At the PET-OMat-S (machine-learned potential) level, YNi2Pb (space group P63/mmc, no. 194) shows a bulk modulus of 99 GPa.

At the PET-MAD-S 1.6 (machine-learned potential) level, MoS2 (space group C2/m, no. 12) (remark: doubtful: it includes the strain energy of another functional's geometry) shows a formation energy of -0.82 eV/atom. Experimentally, MoS2 (P63/mmc) has a formation enthalpy of -65.8 kcal/mol (298 K, crystalline, fluorine bomb calorimetry).

At the mBEEF level, FeAu3C6N6 (space group P-31m, no. 162) shows a net magnetic moment of 0.00 μB/atom.

At the DFT (PBEsol) level, Mn8Co10NiPd (space group I4/mmm, no. 139) (-1.2% (001) biaxial strain) shows a volume of 11.1 Å³/atom.

According to HSE06 hybrid DFT, ordered Rb0.5Na0.5BiTi2O6 (space group Amm2, no. 38) has a volume of 13.5 Å³/atom.

At the r2SCAN meta-GGA level, TlNO2 (space group P3121, no. 152) (-1.2% (0001) biaxial strain) shows a volume of 16.1 Å³/atom.

According to MACE-MPA-0 (machine-learned potential), Zn4TaNbO9 (space group P3c1, no. 158) has a formation energy of -2.14 eV/atom.

According to HSE06+D3, ScInTe3 (space group Cmc21, no. 36) (-1.5% [100] uniaxial strain) has a calculated band gap of 1.17 eV.

According to DFT (PBEsol), Rb2NaSmCl6 (space group Fm-3m, no. 225) (in the Cs2NaSmCl6 lattice) has a density of states within about 0.2 eV of the Fermi level of 1.119 states/eV per atom, a spin polarisation near the Fermi level of 100 % and a largest spin moment on one atom of 5.044 μB.

According to DFT-LDA, PdO2F2 (space group P-1, no. 2) (remark: doubtful: it relaxed to a cell whose proportions differ from the given one's by over 8%; without LO-TO splitting) has a highest zone-center phonon frequency of 1223 cm-1.

According to r2SCAN meta-GGA, Pb4SnS2Se3 (space group R-3m, no. 166) (-1% (0001) biaxial strain) has an energy relative to the unstrained cell of 1.461 meV/atom and a mean in-plane stress, positive in tension of -0.809 GPa.

According to r²SCAN+D3(BJ), BaCaCdSb2 (space group Cmc21, no. 36) (+3% [100] uniaxial strain) has a calculated band gap of 0.35 eV.

At the WC level, Si2CN4 (space group Aea2) (+1% uniaxial strain along [010]) (remark: doubtful) shows a hole mass (harmonic mean over directions) of 2.198 m_e.

At the DD-RSH-CAM level, ordered Bi2S0.5Se0.5Te2 (space group Cm, no. 8) shows a calculated band gap of 0.96 eV.

According to HSE06 hybrid DFT, NbW5Mo (space group Fmm2, no. 42) (-2% (010) biaxial strain) has a density of states within about 0.2 eV of the Fermi level of 0.321 states/eV per atom.

According to MS-PBEl, In3Ga4BSb8 (space group P3m1, no. 156) has a calculated band gap of 0.00 eV.

According to DFT (PBEsol), MgMn2GeO6 (space group R3, no. 146) (in the MgMn2SnO6 lattice) (remark: doubtful: the gap is so narrow that the bands may be inverted) has a hole mass (harmonic mean over directions) of 0.847 m_e.

At the r²SCAN+D3(BJ) level, TiN2O6F2 (space group P-3m1, no. 164) shows a calculated smallest direct gap of 1.669 eV.

According to HSE06 hybrid DFT, AuRh7 (space group Fm-3m, no. 225) has a formation energy of 0.14 eV/atom.

At the r²SCAN+rVV10 level, Ge2H12B2N2 (space group P21/c, no. 14) (under an applied pressure of 1 GPa) shows a longest distance from B to its first shell of neighbours of 1.218 Å and a change in volume of -7.045 %.

According to HSE06 hybrid DFT, PbSn4Te5 (space group C2/m, no. 12) has a calculated band gap of 0.40 eV.

At the AM05 level, ordered Hf2.5Zr0.5CP (space group Amm2, no. 38) shows a density of states within about 0.2 eV of the Fermi level of 0.351 states/eV per atom.

At the r²SCAN+rVV10 level, Rh5CoAl6 (space group Cmmm) shows a formation energy of -1.04 eV/atom.

At the HSE06 hybrid DFT level, UFeS3 (space group Cmcm, no. 63) (+2.4% [001] uniaxial strain) (remark: doubtful: it relaxed to a cell whose proportions differ from the given one's by over 8%) shows a net magnetic moment of 1.20 μB/atom.

At the DFT (PBEsol) level, Cr2N (space group I41/amd, no. 141) shows a formation energy of -0.46 eV/atom. When Cr2N (hcp) is measured, the formation enthalpy is -26.3 kcal/mol (298 K).

According to r2SCAN meta-GGA, MgVN2 (space group R-3m, no. 166) (alternating spin-up and spin-down (10-11) planes) has a density of states within about 0.4 eV of the Fermi level of 0.479 states/eV per atom, a largest spin moment on one atom of 0.512 μB and an energy relative to the ferromagnetic start of 81.43 meV per V atom.

At the PET-OMat-S (machine-learned potential) level, PtZn3 (space group I4/mmm, no. 139) shows a bulk modulus of 127 GPa.

At the PET-MAD-S 1.6 (machine-learned potential) level, Ga5AlP2As4 (space group Pmm2) (+3.6% shear strain between [010] and [001]) shows an energy relative to the unstrained cell of 5.230 meV/atom and a shear stress of 2.067 GPa.

According to SCAN, PtAgCuAl5 (space group P3m1, no. 156) (remark: doubtful: it includes the strain energy of another functional's geometry) has a formation energy of -0.47 eV/atom.

At the DFT (PBEsol) level, ordered Hg0.2Zn0.8S0.4Se0.6 (space group R3m, no. 160) shows a volume of 22.3 Å³/atom.

According to MACE-MPA-0 (machine-learned potential), AlW8 (space group I4/mmm, no. 139) has an elastic constant C44 of 119.0 GPa, a Poisson's ratio (Hill average) of 0.335, a longitudinal speed of sound in a polycrystal of 5.122 km/s, a transverse speed of sound in a polycrystal of 2.550 km/s and an elastic Debye temperature of 338.5 K.

According to DFT (PBEsol), ordered Zr0.8Ti0.2N (space group C2/m, no. 12) has a volume of 13.3 Å³/atom.